{"compound": "V3HfC2As2", "space_group": "No. 156", "method": "r2SCAN meta-GGA", "zz component of the Hf electric-field-gradient tensor in its principal axis system [×10²¹ V/m²]": 7.00, "Hf-site field-gradient asymmetry parameter": 0.00, "magnitude of the Hf quadrupole coupling constant [MHz]": 570, "highest NQR transition frequency for Hf [MHz]": 122}
{"compound": "Ru3Ta", "space_group": "No. 139", "method": "r2SCAN meta-GGA", "zz component of the Ta electric-field-gradient tensor in its principal axis system [×10²¹ V/m²]": -0.91, "Ta-site field-gradient asymmetry parameter": 0.00, "magnitude of the Ta quadrupole coupling constant [MHz]": 69.9, "highest NQR transition frequency for Ta [MHz]": 15.0}
{"compound": "Ca3In2N4", "space_group": "C2/c", "method": "r2SCAN meta-GGA", "zz component of the In electric-field-gradient tensor in its principal axis system [×10²¹ V/m²]": 7.24, "In-site field-gradient asymmetry parameter": 0.47, "magnitude of the In quadrupole coupling constant [MHz]": 135, "highest NQR transition frequency for In [MHz]": 22.1}
{"compound": "Sn2Sc6O", "space_group": "No. 164", "method": "r2SCAN meta-GGA", "zz component of the Sc electric-field-gradient tensor in its principal axis system [×10²¹ V/m²]": -1.77, "Sc-site field-gradient asymmetry parameter": 0.72, "magnitude of the Sc quadrupole coupling constant [MHz]": 9.41, "highest NQR transition frequency for Sc [MHz]": 1.90, "zz component of the Sn electric-field-gradient tensor in its principal axis system [×10²¹ V/m²]": 1.43, "Sn-site field-gradient asymmetry parameter": 0.00}
{"compound": "Zn4Cu4Pt", "space_group": "No. 139", "method": "r2SCAN meta-GGA", "zz component of the Cu electric-field-gradient tensor in its principal axis system [×10²¹ V/m²]": -2.52, "Cu-site field-gradient asymmetry parameter": 0.61, "magnitude of the Cu quadrupole coupling constant [MHz]": 13.4, "highest NQR transition frequency for Cu [MHz]": 7.10, "zz component of the Zn electric-field-gradient tensor in its principal axis system [×10²¹ V/m²]": 1.42, "Zn-site field-gradient asymmetry parameter": 0.78}
{"compound": "Bi2Ag2CaBa", "space_group": "No. 164", "method": "r²SCAN+rVV10", "zz component of the Ba electric-field-gradient tensor in its principal axis system [×10²¹ V/m²]": 0.35, "Ba-site field-gradient asymmetry parameter": 0.00, "magnitude of the Ba quadrupole coupling constant [MHz]": 2.00, "highest NQR transition frequency for Ba [MHz]": 0.999, "zz component of the Ca electric-field-gradient tensor in its principal axis system [×10²¹ V/m²]": 0.47, "Ca-site field-gradient asymmetry parameter": 0.00}
{"compound": "Sr2LiKI6", "space_group": "No. 146", "method": "r²SCAN+rVV10", "zz component of the K electric-field-gradient tensor in its principal axis system [×10²¹ V/m²]": 0.37, "K-site field-gradient asymmetry parameter": 0.00, "magnitude of the K quadrupole coupling constant [MHz]": 0.545, "highest NQR transition frequency for K [MHz]": 0.273, "zz component of the Li electric-field-gradient tensor in its principal axis system [×10²¹ V/m²]": 0.00}
{"compound": "In4BiTe2", "space_group": "C2/m", "method": "r²SCAN+rVV10", "zz component of the Bi electric-field-gradient tensor in its principal axis system [×10²¹ V/m²]": 7.42, "Bi-site field-gradient asymmetry parameter": 0.24, "magnitude of the Bi quadrupole coupling constant [MHz]": 75.7, "highest NQR transition frequency for Bi [MHz]": 12.6, "zz component of the Te electric-field-gradient tensor in its principal axis system [×10²¹ V/m²]": -19.2, "Te-site field-gradient asymmetry parameter": 0.28}